Simulation summary

MACE-MPA-0 (machine-learned potential) run on cubic NiCr2O4 (nickel(II) chromite) (space group Fd-3m), biaxially strained by +4.5% in the (001) plane, cell otherwise fixed finished: strain energy Es = 54.10 meV per atom, mean in-plane normal stress in the tension-positive convention = 15.59 GPa
PBE+D3(BJ) run on zinc blende aluminium antimonide, +1.6% strain along [110], no Poisson relaxation finished: strain energy Es = 2.220 meV per atom, stress along the uniaxial loading direction (positive for tension) = 1.526 GPa